1. La2CaSi6 (P6/mmm, #191): r2SCAN plasma energy 5.18 eV, rms band velocity at the Fermi level 6.15 ×10⁵ m/s, ρ0λ product 12.0 ×10⁻¹⁶ Ω m², ωp,min 3.52 eV, maximum plasma frequency 5.83 eV, resistivity–mean free path product along the best axis 9.77 ×10⁻¹⁶ Ω m²
2. Sr2Pb2Cu3CmO8 (P2/m, #10): HSE06 theoretical direct band gap 2.17 eV
3. Y8AsP4S3 (R-3m, #166): r2SCAN average volume per atom 22.5 Å3/atom
4. CrTaNbO6 (P42nm): r2SCAN+U effective hole mass parallel to the ab plane 1.4 m_e